Computed values

* amorphous SiO2 with 4.1 OH per nm², trimethylaluminium adsorbed, 1.45 nm² cell: transition-state theory on ωB97M-V//r²SCAN+rVV10 (remark: not checked against measurements; one patch of a glass that a learned potential made; the slab has a lower form) Arrhenius activation energy for molecular desorption (250 °C) 0.99 eV, lg(k_des/s⁻¹), molecular desorption, T = 150 °C 6.4, lg(k_des/s⁻¹), molecular desorption, T = 250 °C 8.6, lg(k_des/s⁻¹), molecular desorption, T = 350 °C 10.2, lg(k_des/s⁻¹), molecular desorption, T = 450 °C 11.2